Relaxed structures from a DFT study of Ru(C6H6)(chd) adsorbed on Ru(10-15) precovered with 5.9 O per nm²

They can include metastable forms and reference structures, such as a clean host or a free molecule. Learned potentials proposed many of the starting structures, and made any amorphous part.

A slab (C12H14O10Ru101), relaxed in rev-vdW-DF2 with the first 50 atoms held:
137
Lattice="14.2115 0 0 -6.4626 11.9131 0 0 0 25" pbc="T T F"
Ru 7.378 0.919 6
Ru 6.086 3.301 6
Ru 4.793 5.684 6
Ru 3.501 8.067 6
Ru 2.208 10.449 6
Ru 0.273 0.148 6.134
Ru -1.02 2.53 6.134
Ru -2.312 4.913 6.134
Ru -3.605 7.296 6.134
Ru -4.897 9.678 6.134
Ru 4.793 1.058 6.803
Ru 3.501 3.441 6.803
Ru 2.208 5.824 6.803
Ru 0.916 8.206 6.803
Ru -0.377 10.589 6.803
Ru 11.899 0.287 6.937
Ru 10.607 2.67 6.937
Ru 9.314 5.053 6.937
Ru 8.022 7.435 6.937
Ru 6.729 9.818 6.937
Ru 2.208 1.198 7.607
Ru 0.916 3.581 7.607
Ru -0.377 5.963 7.607
Ru -1.669 8.346 7.607
Ru -2.962 10.729 7.607
Ru 9.314 0.427 7.741
Ru 8.022 2.81 7.741
Ru 6.729 5.192 7.741
Ru 5.437 7.575 7.741
Ru 4.144 9.957 7.741
Ru -0.377 1.338 8.411
Ru -1.669 3.72 8.411
Ru -2.962 6.103 8.411
Ru -4.254 8.485 8.411
Ru -5.547 10.868 8.411
Ru 6.729 0.567 8.544
Ru 5.437 2.949 8.544
Ru 4.144 5.332 8.544
Ru 2.852 7.714 8.544
Ru 1.559 10.097 8.544
Ru 11.25 1.477 9.214
Ru 9.957 3.86 9.214
Ru 8.665 6.242 9.214
Ru 7.372 8.625 9.214
Ru 6.08 11.008 9.214
Ru 4.144 0.706 9.348
Ru 2.852 3.089 9.348
Ru 1.559 5.471 9.348
Ru 0.267 7.854 9.348
Ru -1.026 10.237 9.348
Ru 8.69 1.623 10.033
Ru 7.391 4.01 10.03
Ru 6.064 6.377 9.992
Ru 4.798 8.788 10.023
Ru 3.473 11.139 9.983
Ru 1.579 0.85 10.136
Ru 0.278 3.239 10.129
Ru -1.022 5.616 10.111
Ru -2.319 8 10.125
Ru -3.592 10.367 10.14
Ru 6.077 1.76 10.787
Ru 4.783 4.138 10.801
Ru 3.489 6.52 10.797
Ru 2.202 8.915 10.816
Ru 0.912 11.278 10.822
Ru 13.197 0.987 10.924
Ru 11.875 3.329 10.912
Ru 9.292 8.116 10.922
Ru 7.997 10.493 10.936
Ru 10.58 5.747 10.97
Ru 3.478 1.885 11.61
Ru 2.182 4.263 11.606
Ru 0.886 6.638 11.618
Ru -0.411 9.04 11.618
Ru -1.707 11.398 11.632
Ru 6.692 8.286 11.73
Ru 10.634 1.152 11.762
Ru 9.283 3.48 11.825
Ru 7.981 5.898 11.768
Ru 5.466 10.642 11.779
Ru -1.648 6.807 12.296
Ru 0.986 2.073 12.357
Ru -0.361 4.477 12.354
Ru -2.919 9.148 12.37
Ru -4.176 11.594 12.359
Ru 7.963 1.273 12.48
Ru 6.695 3.673 12.499
Ru 5.389 6.01 12.485
Ru 4.12 8.36 12.478
Ru 2.769 10.754 12.529
Ru 11.314 4.601 13.141
Ru 7.451 11.719 13.143
Ru 12.641 2.233 13.155
Ru 9.918 6.801 13.228
Ru 8.657 9.295 13.16
O 4.397 11.639 13.203
Ru 5.423 1.409 13.329
Ru 4.15 3.791 13.341
Ru 2.848 6.168 13.323
Ru 1.594 8.572 13.348
Ru 0.297 10.965 13.359
O 0.07 1.54 14.05
O -3.855 8.556 14.036
O -5.098 11.032 14.029
C 8.703 3.035 14.084
O -1.21 3.998 14.081
Ru 7.207 7.178 14.104
H 8.441 1.956 14.326
C 7.629 3.951 14.492
C 10.065 3.323 14.557
H 4.706 8.728 14.611
O 5.979 0.167 14.699
O 4.612 2.502 14.686
O 3.283 4.867 14.673
O 2.129 7.316 14.694
O 0.877 9.723 14.706
H 10.667 2.45 14.842
H 6.79 3.476 15.021
C 7.983 5.276 15.023
H 6.919 9.946 15.028
C 10.387 4.591 15.107
C 9.403 5.662 15.097
C 5.553 8.228 15.122
H 4.655 6.274 15.353
C 6.769 8.923 15.386
C 5.49 6.912 15.645
H 11.244 4.679 15.781
H 9.623 6.453 15.822
H 7.448 5.439 15.957
C 7.753 8.191 16.104
H 8.757 8.629 16.136
C 5.997 6.67 17.05
H 6.031 5.59 17.263
C 7.354 7.35 17.291
H 8.14 6.613 17.519
H 5.225 7.07 17.732
H 7.315 8.011 18.175

A slab (C12H14O10Ru101), relaxed in rev-vdW-DF2 with the first 50 atoms held:
137
Lattice="14.2115 0 0 -6.4626 11.9131 0 0 0 25" pbc="T T F"
Ru 7.378 0.919 6
Ru 6.086 3.301 6
Ru 4.793 5.684 6
Ru 3.501 8.067 6
Ru 2.208 10.449 6
Ru 0.273 0.148 6.134
Ru -1.02 2.53 6.134
Ru -2.312 4.913 6.134
Ru -3.605 7.296 6.134
Ru -4.897 9.678 6.134
Ru 4.793 1.058 6.803
Ru 3.501 3.441 6.803
Ru 2.208 5.824 6.803
Ru 0.916 8.206 6.803
Ru -0.377 10.589 6.803
Ru 11.899 0.287 6.937
Ru 10.607 2.67 6.937
Ru 9.314 5.053 6.937
Ru 8.022 7.435 6.937
Ru 6.729 9.818 6.937
Ru 2.208 1.198 7.607
Ru 0.916 3.581 7.607
Ru -0.377 5.963 7.607
Ru -1.669 8.346 7.607
Ru -2.962 10.729 7.607
Ru 9.314 0.427 7.741
Ru 8.022 2.81 7.741
Ru 6.729 5.192 7.741
Ru 5.437 7.575 7.741
Ru 4.144 9.957 7.741
Ru -0.377 1.338 8.411
Ru -1.669 3.72 8.411
Ru -2.962 6.103 8.411
Ru -4.254 8.485 8.411
Ru -5.547 10.868 8.411
Ru 6.729 0.567 8.544
Ru 5.437 2.949 8.544
Ru 4.144 5.332 8.544
Ru 2.852 7.714 8.544
Ru 1.559 10.097 8.544
Ru 11.25 1.477 9.214
Ru 9.957 3.86 9.214
Ru 8.665 6.242 9.214
Ru 7.372 8.625 9.214
Ru 6.08 11.008 9.214
Ru 4.144 0.706 9.348
Ru 2.852 3.089 9.348
Ru 1.559 5.471 9.348
Ru 0.267 7.854 9.348
Ru -1.026 10.237 9.348
Ru 8.675 1.626 10.016
Ru 7.386 4.009 10.023
Ru 6.063 6.376 9.991
Ru 4.797 8.776 10.001
Ru 3.493 11.15 10.002
Ru 1.578 0.843 10.141
Ru 0.277 3.241 10.133
Ru -1.022 5.606 10.119
Ru -2.334 7.99 10.106
Ru -3.594 10.364 10.166
Ru 6.081 1.756 10.792
Ru 4.783 4.135 10.805
Ru 3.487 6.522 10.799
Ru 2.192 8.915 10.816
Ru 0.91 11.278 10.817
Ru 13.172 0.983 10.918
Ru 11.886 3.353 10.894
Ru 9.289 8.121 10.917
Ru 8.01 10.496 10.922
Ru 10.571 5.751 10.971
Ru 3.467 1.882 11.621
Ru 2.175 4.26 11.617
Ru 0.917 6.63 11.617
Ru -1.698 11.432 11.638
Ru 10.623 1.108 11.718
Ru 6.683 8.282 11.723
Ru -0.352 9.066 11.655
Ru 5.413 10.662 11.732
Ru 9.295 3.487 11.776
Ru 7.97 5.894 11.769
Ru -1.68 6.763 12.342
Ru 0.956 2.057 12.359
Ru -0.373 4.479 12.368
Ru -3.002 9.147 12.449
Ru -4.179 11.588 12.369
Ru 8.004 1.259 12.475
Ru 6.709 3.675 12.513
Ru 5.39 6.01 12.484
Ru 4.13 8.412 12.469
Ru 2.847 10.801 12.464
Ru 12.587 2.194 13.144
Ru 11.287 4.593 13.126
Ru 8.624 9.273 13.15
Ru 7.366 11.706 13.123
Ru 9.875 6.804 13.246
Ru 5.439 1.423 13.332
Ru 4.147 3.795 13.344
Ru 2.869 6.182 13.326
O -1.331 8.451 13.303
Ru 1.676 8.599 13.354
Ru 0.361 11.03 13.362
O 0.018 1.515 14.042
O -5.171 11.035 13.997
O -1.252 3.955 14.07
Ru 7.174 7.19 14.119
O -3.978 8.545 14.131
C 8.562 3.06 14.156
H 8.301 1.988 14.391
C 9.951 3.351 14.522
C 7.528 3.996 14.567
H 4.686 8.772 14.598
O 6.09 0.25 14.718
O 4.604 2.506 14.686
O 3.289 4.872 14.675
O 2.226 7.357 14.708
O 1.031 9.816 14.69
H 10.551 2.467 14.769
H 6.905 9.978 14.995
H 6.656 3.552 15.066
C 10.313 4.608 15.077
C 7.914 5.32 15.082
C 9.342 5.689 15.111
C 5.527 8.271 15.115
H 4.616 6.328 15.383
C 6.75 8.96 15.368
H 11.181 4.666 15.742
C 5.453 6.967 15.665
H 9.592 6.467 15.841
H 7.418 5.478 16.039
C 7.724 8.236 16.106
H 8.734 8.661 16.128
C 5.953 6.752 17.076
H 5.978 5.677 17.314
C 7.313 7.427 17.309
H 8.093 6.689 17.557
H 5.18 7.173 17.745
H 7.276 8.107 18.178

A slab (C12H14O10Ru101), relaxed in rev-vdW-DF2 with the first 50 atoms held:
137
Lattice="14.2115 0 0 -6.4626 11.9131 0 0 0 25" pbc="T T F"
Ru 7.378 0.919 6
Ru 6.086 3.301 6
Ru 4.793 5.684 6
Ru 3.501 8.067 6
Ru 2.208 10.449 6
Ru 0.273 0.148 6.134
Ru -1.02 2.53 6.134
Ru -2.312 4.913 6.134
Ru -3.605 7.296 6.134
Ru -4.897 9.678 6.134
Ru 4.793 1.058 6.803
Ru 3.501 3.441 6.803
Ru 2.208 5.824 6.803
Ru 0.916 8.206 6.803
Ru -0.377 10.589 6.803
Ru 11.899 0.287 6.937
Ru 10.607 2.67 6.937
Ru 9.314 5.053 6.937
Ru 8.022 7.435 6.937
Ru 6.729 9.818 6.937
Ru 2.208 1.198 7.607
Ru 0.916 3.581 7.607
Ru -0.377 5.963 7.607
Ru -1.669 8.346 7.607
Ru -2.962 10.729 7.607
Ru 9.314 0.427 7.741
Ru 8.022 2.81 7.741
Ru 6.729 5.192 7.741
Ru 5.437 7.575 7.741
Ru 4.144 9.957 7.741
Ru -0.377 1.338 8.411
Ru -1.669 3.72 8.411
Ru -2.962 6.103 8.411
Ru -4.254 8.485 8.411
Ru -5.547 10.868 8.411
Ru 6.729 0.567 8.544
Ru 5.437 2.949 8.544
Ru 4.144 5.332 8.544
Ru 2.852 7.714 8.544
Ru 1.559 10.097 8.544
Ru 11.25 1.477 9.214
Ru 9.957 3.86 9.214
Ru 8.665 6.242 9.214
Ru 7.372 8.625 9.214
Ru 6.08 11.008 9.214
Ru 4.144 0.706 9.348
Ru 2.852 3.089 9.348
Ru 1.559 5.471 9.348
Ru 0.267 7.854 9.348
Ru -1.026 10.237 9.348
Ru 8.672 1.63 10.018
Ru 7.398 4.009 10.031
Ru 6.067 6.374 9.996
Ru 4.801 8.767 10
Ru 3.494 11.156 10.004
Ru 1.577 0.832 10.126
Ru 0.268 3.245 10.118
Ru -1.018 5.607 10.125
Ru -2.332 7.993 10.106
Ru -3.6 10.369 10.174
Ru 6.076 1.756 10.801
Ru 4.793 4.154 10.8
Ru 3.495 6.506 10.787
Ru 2.173 8.906 10.806
Ru 0.883 11.285 10.805
Ru 11.912 3.328 10.926
Ru 9.284 8.13 10.916
Ru 13.144 0.961 10.967
Ru 10.569 5.742 10.986
Ru 7.988 10.507 10.952
Ru 3.469 1.875 11.607
Ru 0.919 6.629 11.597
Ru -1.697 11.426 11.64
Ru 10.622 1.144 11.67
Ru 2.183 4.268 11.666
Ru 6.711 8.258 11.74
Ru -0.348 9.071 11.652
Ru 9.299 3.478 11.81
Ru 7.982 5.895 11.77
Ru 5.388 10.623 11.795
Ru 0.926 2.049 12.282
Ru -0.32 4.481 12.347
Ru -1.679 6.763 12.333
Ru -2.992 9.146 12.45
Ru -4.174 11.62 12.357
Ru 8 1.252 12.469
Ru 6.721 3.673 12.487
Ru 5.373 6.013 12.513
Ru 4.106 8.469 12.463
Ru 2.868 10.763 12.48
Ru 11.336 4.608 13.152
Ru 8.64 9.248 13.163
Ru 5.463 1.38 13.34
Ru 12.646 2.145 13.268
Ru 4.143 3.85 13.294
Ru 2.914 6.145 13.292
Ru 9.888 6.791 13.254
O -1.321 8.444 13.303
Ru 7.344 11.744 13.257
Ru 1.608 8.587 13.361
Ru 0.38 11.006 13.38
O 4.447 10.178 13.567
O -1.164 3.889 14.037
O -5.198 11.086 13.966
O 12.265 0.512 14.125
C 8.689 2.984 14.085
O -3.957 8.542 14.136
Ru 7.228 7.09 14.163
H 8.393 1.913 14.326
C 10.059 3.221 14.544
C 7.656 3.94 14.485
O 4.52 2.627 14.601
O 2.123 7.119 14.622
O 6.111 0.261 14.733
O 0.961 9.737 14.717
H 10.628 2.323 14.8
H 4.749 8.523 14.846
H 6.792 3.499 15.004
C 8.068 5.243 15.037
C 10.44 4.466 15.104
C 9.508 5.582 15.082
H 6.913 9.803 15.194
C 5.602 8.051 15.328
H 4.758 6.084 15.502
C 6.817 8.767 15.533
H 11.3 4.503 15.782
H 9.763 6.358 15.814
C 5.6 6.717 15.797
H 7.612 5.345 16.019
C 7.853 8.035 16.171
H 8.855 8.477 16.16
C 6.178 6.439 17.166
H 6.27 5.356 17.347
C 7.519 7.17 17.364
H 8.338 6.461 17.566
H 5.428 6.788 17.898
H 7.481 7.825 18.253

A slab (C12H14O10Ru101), relaxed in rev-vdW-DF2 with the first 50 atoms held:
137
Lattice="14.2115 0 0 -6.4626 11.9131 0 0 0 25" pbc="T T F"
Ru 7.378 0.919 6
Ru 6.086 3.301 6
Ru 4.793 5.684 6
Ru 3.501 8.067 6
Ru 2.208 10.449 6
Ru 0.273 0.148 6.134
Ru -1.02 2.53 6.134
Ru -2.312 4.913 6.134
Ru -3.605 7.296 6.134
Ru -4.897 9.678 6.134
Ru 4.793 1.058 6.803
Ru 3.501 3.441 6.803
Ru 2.208 5.824 6.803
Ru 0.916 8.206 6.803
Ru -0.377 10.589 6.803
Ru 11.899 0.287 6.937
Ru 10.607 2.67 6.937
Ru 9.314 5.053 6.937
Ru 8.022 7.435 6.937
Ru 6.729 9.818 6.937
Ru 2.208 1.198 7.607
Ru 0.916 3.581 7.607
Ru -0.377 5.963 7.607
Ru -1.669 8.346 7.607
Ru -2.962 10.729 7.607
Ru 9.314 0.427 7.741
Ru 8.022 2.81 7.741
Ru 6.729 5.192 7.741
Ru 5.437 7.575 7.741
Ru 4.144 9.957 7.741
Ru -0.377 1.338 8.411
Ru -1.669 3.72 8.411
Ru -2.962 6.103 8.411
Ru -4.254 8.485 8.411
Ru -5.547 10.868 8.411
Ru 6.729 0.567 8.544
Ru 5.437 2.949 8.544
Ru 4.144 5.332 8.544
Ru 2.852 7.714 8.544
Ru 1.559 10.097 8.544
Ru 11.25 1.477 9.214
Ru 9.957 3.86 9.214
Ru 8.665 6.242 9.214
Ru 7.372 8.625 9.214
Ru 6.08 11.008 9.214
Ru 4.144 0.706 9.348
Ru 2.852 3.089 9.348
Ru 1.559 5.471 9.348
Ru 0.267 7.854 9.348
Ru -1.026 10.237 9.348
Ru 8.668 1.624 10.017
Ru 7.391 4.008 10.037
Ru 6.06 6.376 10.001
Ru 4.797 8.771 10.006
Ru 3.494 11.155 10.001
Ru 1.578 0.845 10.142
Ru 0.278 3.237 10.133
Ru -1.02 5.612 10.113
Ru -2.317 7.999 10.126
Ru -3.602 10.367 10.148
Ru 6.084 1.764 10.793
Ru 4.786 4.145 10.804
Ru 3.486 6.518 10.795
Ru 2.199 8.916 10.784
Ru 0.891 11.288 10.799
Ru 13.165 0.968 10.932
Ru 11.89 3.339 10.906
Ru 9.287 8.117 10.923
Ru 7.997 10.485 10.943
Ru 10.58 5.746 10.975
Ru 3.473 1.887 11.62
Ru 2.182 4.266 11.619
Ru 0.894 6.636 11.625
Ru -0.412 9.047 11.626
Ru -1.705 11.391 11.638
Ru 10.624 1.14 11.7
Ru 6.709 8.254 11.746
Ru 9.285 3.471 11.829
Ru 7.983 5.895 11.772
Ru 5.382 10.639 11.853
Ru -1.649 6.802 12.297
Ru 0.967 2.062 12.361
Ru -0.346 4.472 12.352
Ru -2.922 9.141 12.375
Ru -4.176 11.593 12.365
Ru 8.003 1.236 12.474
Ru 6.7 3.675 12.505
Ru 5.385 6.032 12.5
Ru 4.1 8.466 12.477
Ru 2.86 10.769 12.485
Ru 11.322 4.595 13.142
Ru 7.403 11.707 13.144
Ru 12.604 2.185 13.154
Ru 9.931 6.786 13.238
Ru 8.645 9.269 13.17
Ru 5.433 1.414 13.327
Ru 4.162 3.797 13.345
Ru 2.859 6.193 13.343
Ru 1.541 8.546 13.331
Ru 0.298 10.951 13.353
O 4.443 10.206 13.606
O 0.048 1.523 14.049
O -3.851 8.549 14.038
O -5.131 11.022 14.004
C 8.775 2.975 14.056
O -1.2 3.956 14.051
Ru 7.26 7.091 14.146
H 8.486 1.897 14.295
C 7.718 3.911 14.467
C 10.135 3.222 14.554
O 5.958 0.152 14.684
O 4.65 2.523 14.692
O 3.299 4.88 14.676
O 2.012 7.26 14.685
O 0.722 9.639 14.679
H 10.722 2.331 14.818
H 4.792 8.521 14.843
H 6.868 3.45 14.996
C 8.102 5.221 15.013
C 10.481 4.472 15.125
C 9.533 5.572 15.085
H 6.957 9.81 15.169
C 5.648 8.056 15.329
H 4.807 6.083 15.539
C 6.863 8.777 15.518
H 11.343 4.538 15.796
H 9.774 6.364 15.802
C 5.643 6.731 15.816
H 7.604 5.348 15.972
C 7.909 8.055 16.15
H 8.907 8.507 16.13
C 6.249 6.465 17.174
C 7.597 7.188 17.346
H 6.331 5.383 17.364
H 8.413 6.472 17.529
H 5.51 6.824 17.913
H 7.584 7.842 18.236

A slab (C12H14O10Ru101), relaxed in rev-vdW-DF2 with the first 50 atoms held:
137
Lattice="14.2115 0 0 -6.4626 11.9131 0 0 0 25" pbc="T T F"
Ru 7.378 0.919 6
Ru 6.086 3.301 6
Ru 4.793 5.684 6
Ru 3.501 8.067 6
Ru 2.208 10.449 6
Ru 0.273 0.148 6.134
Ru -1.02 2.53 6.134
Ru -2.312 4.913 6.134
Ru -3.605 7.296 6.134
Ru -4.897 9.678 6.134
Ru 4.793 1.058 6.803
Ru 3.501 3.441 6.803
Ru 2.208 5.824 6.803
Ru 0.916 8.206 6.803
Ru -0.377 10.589 6.803
Ru 11.899 0.287 6.937
Ru 10.607 2.67 6.937
Ru 9.314 5.053 6.937
Ru 8.022 7.435 6.937
Ru 6.729 9.818 6.937
Ru 2.208 1.198 7.607
Ru 0.916 3.581 7.607
Ru -0.377 5.963 7.607
Ru -1.669 8.346 7.607
Ru -2.962 10.729 7.607
Ru 9.314 0.427 7.741
Ru 8.022 2.81 7.741
Ru 6.729 5.192 7.741
Ru 5.437 7.575 7.741
Ru 4.144 9.957 7.741
Ru -0.377 1.338 8.411
Ru -1.669 3.72 8.411
Ru -2.962 6.103 8.411
Ru -4.254 8.485 8.411
Ru -5.547 10.868 8.411
Ru 6.729 0.567 8.544
Ru 5.437 2.949 8.544
Ru 4.144 5.332 8.544
Ru 2.852 7.714 8.544
Ru 1.559 10.097 8.544
Ru 11.25 1.477 9.214
Ru 9.957 3.86 9.214
Ru 8.665 6.242 9.214
Ru 7.372 8.625 9.214
Ru 6.08 11.008 9.214
Ru 4.144 0.706 9.348
Ru 2.852 3.089 9.348
Ru 1.559 5.471 9.348
Ru 0.267 7.854 9.348
Ru -1.026 10.237 9.348
Ru 8.681 1.623 10.018
Ru 7.373 4 9.997
Ru 6.089 6.385 10.008
Ru 4.785 8.769 10.003
Ru 3.497 11.152 9.994
Ru 1.546 0.837 10.129
Ru 0.284 3.204 10.142
Ru -1.017 5.627 10.113
Ru -2.34 7.987 10.105
Ru -3.61 10.377 10.149
Ru 6.081 1.759 10.81
Ru 4.775 4.124 10.799
Ru 3.481 6.526 10.808
Ru 2.198 8.894 10.794
Ru 0.871 11.265 10.831
Ru 13.19 0.975 10.928
Ru 11.884 3.352 10.92
Ru 9.295 8.136 10.941
Ru 8.016 10.494 10.937
Ru 10.585 5.745 10.959
Ru 2.153 4.295 11.596
Ru -0.369 9.057 11.645
Ru -1.657 11.412 11.597
Ru 10.63 1.105 11.713
Ru 3.507 1.908 11.669
Ru 7.991 5.896 11.699
Ru 0.954 6.646 11.65
Ru 6.673 8.247 11.731
Ru 9.249 3.474 11.792
Ru 5.386 10.647 11.752
Ru -0.397 4.481 12.344
Ru 0.84 2.067 12.446
Ru 5.449 6.045 12.44
Ru -1.687 6.662 12.422
Ru -3.039 9.205 12.378
Ru 2.809 10.837 12.444
Ru -4.281 11.446 12.398
Ru 8.099 1.274 12.518
Ru 4.121 8.381 12.496
Ru 6.757 3.659 12.7
Ru 11.371 4.532 13.131
Ru 7.319 11.641 13.143
Ru 12.444 2.226 13.214
Ru 9.94 6.917 13.195
Ru 8.608 9.278 13.166
O 2.486 1.274 13.304
Ru 5.475 1.527 13.344
Ru 4.276 3.79 13.307
Ru 2.888 6.251 13.299
O -1.43 8.489 13.267
Ru 1.672 8.525 13.274
Ru 0.314 11.054 13.388
O 8.465 2.983 13.578
O -1.176 5.443 13.97
O -0.174 1.404 14.096
Ru 5.991 9.576 14.099
O 5.813 3.223 14.449
O 11.452 3.113 14.53
H 7.347 6.128 14.548
O 3.307 4.973 14.554
O 0.915 9.587 14.574
O 5.884 0.21 14.66
C 8.216 6.766 14.738
H 3.228 10.523 14.797
H 11.562 0.329 14.987
C 7.966 8.191 14.969
C 9.419 6.139 15.172
C -3.815 8.389 15.235
C 4.195 10.265 15.247
C -3.651 6.984 15.341
H -2.926 9.02 15.32
C 9.103 9.022 15.279
H 9.463 5.063 15.351
H 6.976 8.395 15.436
C 5.224 11.234 15.389
H 3.803 8.16 15.467
H -2.671 6.564 15.572
C 4.505 8.961 15.716
H -5.209 9.981 15.788
C 6.407 10.792 16.031
H 7.254 11.485 16.024
C 5.238 8.787 17.03
H 5.663 7.772 17.089
C 6.321 9.866 17.226
H 7.303 9.412 17.428
H 4.486 8.837 17.837
H 6.094 10.488 18.11

A slab (C12H14O10Ru101), relaxed in rev-vdW-DF2 with the first 50 atoms held:
137
Lattice="14.2115 0 0 -6.4626 11.9131 0 0 0 25" pbc="T T F"
Ru 7.378 0.919 6
Ru 6.086 3.301 6
Ru 4.793 5.684 6
Ru 3.501 8.067 6
Ru 2.208 10.449 6
Ru 0.273 0.148 6.134
Ru -1.02 2.53 6.134
Ru -2.312 4.913 6.134
Ru -3.605 7.296 6.134
Ru -4.897 9.678 6.134
Ru 4.793 1.058 6.803
Ru 3.501 3.441 6.803
Ru 2.208 5.824 6.803
Ru 0.916 8.206 6.803
Ru -0.377 10.589 6.803
Ru 11.899 0.287 6.937
Ru 10.607 2.67 6.937
Ru 9.314 5.053 6.937
Ru 8.022 7.435 6.937
Ru 6.729 9.818 6.937
Ru 2.208 1.198 7.607
Ru 0.916 3.581 7.607
Ru -0.377 5.963 7.607
Ru -1.669 8.346 7.607
Ru -2.962 10.729 7.607
Ru 9.314 0.427 7.741
Ru 8.022 2.81 7.741
Ru 6.729 5.192 7.741
Ru 5.437 7.575 7.741
Ru 4.144 9.957 7.741
Ru -0.377 1.338 8.411
Ru -1.669 3.72 8.411
Ru -2.962 6.103 8.411
Ru -4.254 8.485 8.411
Ru -5.547 10.868 8.411
Ru 6.729 0.567 8.544
Ru 5.437 2.949 8.544
Ru 4.144 5.332 8.544
Ru 2.852 7.714 8.544
Ru 1.559 10.097 8.544
Ru 11.25 1.477 9.214
Ru 9.957 3.86 9.214
Ru 8.665 6.242 9.214
Ru 7.372 8.625 9.214
Ru 6.08 11.008 9.214
Ru 4.144 0.706 9.348
Ru 2.852 3.089 9.348
Ru 1.559 5.471 9.348
Ru 0.267 7.854 9.348
Ru -1.026 10.237 9.348
Ru 8.693 1.625 10.031
Ru 7.388 4.01 10.025
Ru 6.065 6.377 9.991
Ru 4.803 8.792 10.02
Ru 3.477 11.143 9.972
Ru 1.582 0.848 10.136
Ru 0.28 3.241 10.13
Ru -1.023 5.613 10.115
Ru -2.338 7.986 10.101
Ru -3.588 10.36 10.16
Ru 6.068 1.757 10.799
Ru 4.783 4.137 10.8
Ru 3.483 6.513 10.808
Ru 2.188 8.93 10.825
Ru 0.921 11.265 10.823
Ru 13.201 0.992 10.921
Ru 11.878 3.331 10.909
Ru 9.288 8.123 10.917
Ru 7.991 10.501 10.93
Ru 10.574 5.747 10.97
Ru 3.481 1.875 11.617
Ru 2.176 4.271 11.613
Ru 0.915 6.624 11.597
Ru -1.705 11.432 11.617
Ru 6.685 8.286 11.727
Ru -0.364 9.062 11.663
Ru 10.642 1.156 11.761
Ru 9.29 3.484 11.786
Ru 7.968 5.896 11.768
Ru 5.473 10.657 11.772
Ru -1.675 6.771 12.34
Ru 0.992 2.076 12.358
Ru -0.372 4.491 12.361
Ru -2.987 9.145 12.449
Ru -4.175 11.58 12.366
Ru 7.963 1.284 12.472
Ru 6.705 3.677 12.507
Ru 5.392 6.012 12.483
Ru 4.129 8.361 12.468
Ru 2.775 10.762 12.551
Ru 11.306 4.598 13.134
Ru 7.453 11.725 13.141
Ru 12.646 2.239 13.154
Ru 9.875 6.802 13.238
Ru 8.64 9.285 13.154
O 4.417 11.653 13.207
Ru 5.403 1.455 13.343
Ru 4.141 3.79 13.349
Ru 2.874 6.133 13.336
O -1.311 8.457 13.339
Ru 1.629 8.643 13.316
Ru 0.369 10.96 13.322
O 0.077 1.547 14.047
O -5.108 11.031 14.034
C 8.576 3.051 14.13
O -1.221 4.003 14.09
Ru 7.18 7.19 14.116
O -3.967 8.538 14.127
H 8.302 1.978 14.368
C 9.966 3.323 14.514
C 7.548 3.997 14.547
O 6.059 0.067 14.632
O 2.073 7.431 14.622
H 4.696 8.777 14.593
O 4.625 2.502 14.714
O 3.269 4.869 14.696
H 10.558 2.433 14.76
H 6.921 9.976 15.01
H 6.676 3.557 15.05
C 10.334 4.574 15.077
C 7.944 5.316 15.065
C 9.378 5.67 15.1
C 5.536 8.271 15.111
H 4.625 6.326 15.36
C 6.76 8.954 15.371
C 5.462 6.96 15.649
H 11.197 4.62 15.749
H 9.632 6.446 15.831
H 7.45 5.475 16.023
C 7.732 8.215 16.1
H 8.743 8.636 16.126
C 5.957 6.73 17.061
H 5.986 5.651 17.282
C 7.316 7.405 17.303
H 8.095 6.668 17.555
H 5.183 7.138 17.735
H 7.271 8.086 18.172
